| compound | space group | theory | calculated electronic band gap E$_g$ with SOC included [eV] | measured |
|---|---|---|---|---|
| tungsten cobalt phosphide WCoP$_8$ | #163 | DFT-HSE06 | 0.00 | - |
| UFe6Ga6 | Immm, No. 71 | DFT-r2SCAN | 0.00 | - |
| Li4CuPu3S8 | R-3m | DFT-r2SCAN | 0.00 | - |
| indium sesquitelluride | #164 | DFT-HSE06 | 0.00 | In2Te3 (β, F-43m): band gap = 1.02 eV (300 K, indirect, optical) |
| lithium scandium uranium sulfide Li$_3$ScU$_2$S$_6$ | #12 | DFT-r2SCAN | 0.00 | - |
| Ni2TaAl | P63/mmc | DFT-r2SCAN | 0.00 | Ni2TaAl (Heusler, Fm-3m): band gap = 0 eV (a metal, no gap) |
| gallium tin selenide GaSnSe | #166 | DFT-HSE06 | 0.00 | - |
| Ag2 Se3 Te1 | #9 | r²SCAN+rVV10 | 0.00 | - |